When one He atom on free-standing monolayer 1H-MoS2 with one S vacancy in the upper face is calculated with rev-vdW-DF2 on r2SCAN+rVV10 geometries (remark: r2SCAN+rVV10 missed its lab check on the few such cases measured), the adsorption energy (in its physisorption well on the upper side, negative if bound) is -0.026 eV.
We ran ωB97M(2)//PBE0-D3(BJ) on the gas-phase reaction Hf(NMe2)3(iPr-amd) → Hf(NMe2)3 + iPr-amd (iPr-amd: N,N'-diisopropylacetamidinato) (remark: not checked against measurements) and found that its bond strength as the dissociation enthalpy at T = 298 K is 491.5 kJ/mol.
When the gas-phase reaction AlH2(iPr-amd) → AlH(CH3CH(CH3)NC(CH2)NCH(CH3)CH3) + H2 (iPr-amd: N,N'-diisopropylacetamidinate) is calculated with r2SCAN+rVV10//PBE0-D3(BJ) (remark: the same calculation in ωB97M-V missed its lab check on main-group barriers), the activation enthalpy of an individual reaction step at 298 K is 194.5 kJ/mol.
When the decomposition of adsorbed cyclo[CH2CH2CH2CH2CH2CH2CHCH] to adsorbed cyclo[CH2CH2CH2CHCH2CH2CHCH] and adsorbed H on Si-terminated PtSi(011) (cell axes b < a < c) is calculated with r2SCAN+rVV10//rev-vdW-DF2 (remark: the same calculation in rev-vdW-DF2 missed its lab check), the activation barrier relative to the adsorbed reactant is 2.26 eV and the apparent activation energy relative to the gas-phase reactant is 0.03 eV.
We ran r2SCAN meta-GGA on the W_i defect in B-tantalum(V) oxide (C2/c) (remark: this charge state isn't settled) and found that its net atomic charge of W from Bader analysis, defect charge state +4 is 2.56 e.
When MoO2Br2 (molybdenum dioxydibromide) (Cc) is calculated with optB88-vdW//rev-vdW-DF2 (remark: not checked against measurements; has imaginary modes), the ΔHf (from solid Mo and O₂ gas and Br₂ gas) is -1.6 eV/atom.
When migration of the gold interstitial in wurtzite aluminium nitride (path: the lowest for long-range travel within one plane, charge +1) is calculated with HSE06 hybrid DFT (remark: not checked against measurements), the lowest principal value of the elastic dipole difference, saddle point minus orientation-averaged ground state (positive = expansive) is -0.7 eV, the middle eigenvalue of ΔP = P_saddle − ⟨P_ground state⟩, with ⟨ ⟩ the average over orientations (positive for lattice expansion) is 3.3 eV and the highest principal value of the activation elastic dipole tensor (saddle point minus orientation-averaged ground state, positive for expansion) is 5.7 eV.
When wurtzite-type AlN with boron substituted on 20.8% of the cation sites (zero stress, one Al38B10N48 special quasirandom structure (SQS), single-domain) is calculated with DFT (PBEsol) (remark: not checked against measurements), the piezoelectric coefficient e33 is 1.24 C m⁻², the piezoelectric coefficient e31 is -0.49 C m⁻², the piezoelectric coefficient e15 is -0.21 C m⁻² and the effective thin-film piezoelectric coefficient e31,f is -0.87 C m⁻².
When a Zn atom (bonded to 5 O; 3.54 Å from the defect) at an O vacancy (charge +2; the missing O was bonded to 2 Ga and 2 Zn; nearest metals Ga at 2.2 Å, Ga at 2.4 Å, Zn at 2.5 Å, Zn at 2.7 Å and Ga at 3.0 Å) in amorphous GaZnO_x (Ga/Zn = 5/1) is calculated with LAK on r2SCAN geometries (remark: such values missed their lab check; a learned potential made the glass; includes a lasting rearrangement of the glass), the nuclear quadrupole coupling constant C_Q of ⁶⁷Zn is 21.5 MHz.
We ran r2SCAN ΔSCF on a Ga atom (with a share of the trapped electrons; neighbours O at 1.87, 1.90 and 1.97 Å; nearest metal In at 2.65 Å; 1.51 Å from the defect) at an O vacancy (charge 0; the missing O was bonded to 1 In and 2 Ga; nearest metals Ga at 1.5 Å, In at 1.7 Å, Ga at 2.9 Å, In at 3.0 Å and Zn at 3.2 Å) in amorphous In-Ga-Zn oxide (In:Ga:Zn = 4:2:3) (remark: not checked against measurements; a learned potential made the glass) and found that its Ga 2p core-level shift (CLS) from the mean Ga binding energy in the pristine film is -0.38 eV.
We ran r2SCAN meta-GGA on an O vacancy in a stack of orthorhombic Hf0.5Zr0.5O2 between W(001) electrodes (site bound to 2 Hf and 1 Zr in the o-Hf0.5Zr0.5O2 layer, 6.5 Å away from the electrode's terminating plane at interface 2, defect density 7.5 × 10¹³ cm⁻²) (remark: one site in one model; includes a wider rearrangement of the stack; not checked against measurements) and found that its formation energy with EF at the electrode Fermi level, relative to O2 molecules is 5.87 eV, its energy change on transferring O from this site to an interstitial site within the gate metal (negative if favorable) is 5.48 eV and its energy change on moving this site's O atom to the closer interface (negative if energetically favorable) is 0.87 eV.
When a free-standing (101) slab of tetragonal (P42/nmc) HfO2 with 6 cation layers (indexed on a 3.6 × 3.6 × 5.2 Å cell, bare, doped with 1 La for Hf and 1 F for O per 45 Å² cell, dopants in the outermost cation layer) is calculated with r2SCAN+rVV10 (remark: not checked against measurements; the doped film is only metastable), the mean effective coordination number (ECoN) of La is 6.9, the avg. bond length (La) is 2.462 angstrom, the average Bader charge on the lanthanum atoms is 2.20 e, the mean number of cations bound to F is 2, the avg. bond length (F) is 2.240 angstrom and the average Bader charge on the fluorine atoms is -0.80 e.
We ran RPBE on Mo-for-Si substitution at the (110) twin interface in MnP-type NiSi (A = 0.68 nm² per solute) (remark: not checked against measurements) and found that its solute binding energy at the most stable site relative to a substitutional site in bulk NiSi, negative if bound is -1.30 eV.
When the gas-phase dissociation MoCpMe2 → MoMe2 + Cp is calculated with PBE0-D3(BJ)//ωB97X-D3(BJ) (remark: not checked against measurements; a ground state's spin is unsure), the bond cleavage energy at 0 K is 3.18 eV.
We ran LAK on r2SCAN geometries on an O atom (bonded to 1 In and 2 Ga at 1.83 to 2.14 Å) in low-density a-InGaZnO4 (ρ = 5.24 g/cm³) (quenched sample no. 4, free of defects) (remark: such values missed their lab check; a learned potential made the glass) and found that its ¹⁷O quadrupole coupling C_Q (eQV_zz/h) is 3.51 MHz.
When an isolated system of one neutral germanium atom and one neutral gold atom (spin treatment: unrestricted, state: lowest found) is calculated with scalar-relativistic r2SCAN, the ⟨S²⟩ at 1.4 Å is 0.76, the ⟨S²⟩ at 1.5 Å is 0.76, the ⟨S²⟩ at 1.6 Å is 0.76, the ⟨S²⟩ at 1.8 Å is 0.76, the ⟨S²⟩ at 2 Å is 0.76 and the ⟨S²⟩ at 2.2 Å is 0.76.